Calculated properties

We ran DFT-r2SCAN on tetragonal PdTi (P4/mmm, #123) and found that its unscreened plasma energy of free electrons is 5.46 eV, its least unscreened plasma energy over polarisations is 5.17 eV, its lowest plasmon is 11.40 eV, its plasmonic quality −ε1/ε2 at 633 nm is 0.35, its sunlight absorbed by an opaque piece is 38 % and its daylight through a 10 nm film is 30 %.

We ran DFT-r2SCAN on tetragonal Pd5HfSb (P4/mmm, #123) and found that its unscreened plasma energy of free electrons is 2.58 eV, its least unscreened plasma energy over polarisations is 2.29 eV, its sunlight absorbed by an opaque piece is 42 %, its daylight through a 10 nm film is 13 %, its width of hyperbolic range is 0.00 eV and its mean interband ε2 from 800 to 2500 nm is 35.

We ran DFT-r2SCAN on ZrPdCuSi2 (I-4m2) and found that its unscreened plasma energy of free electrons is 4.27 eV, its lowest plasmon is 17.81 eV, its sunlight absorbed by an opaque piece is 45 %, its daylight through a 10 nm film is 23 %, its width of hyperbolic range is 0.00 eV and its mean interband ε2 from 800 to 2500 nm is 29.

We ran DFT-r2SCAN on LiLa2Pt4Si3 (P-4m2) and found that its unscreened plasma energy of free electrons is 3.91 eV, its least unscreened plasma energy over polarisations is 2.42 eV, its lowest plasmon is 15.40 eV, its plasmonic quality −ε1/ε2 at 633 nm is 0.07, its sunlight absorbed by an opaque piece is 45 % and its daylight through a 10 nm film is 38 %.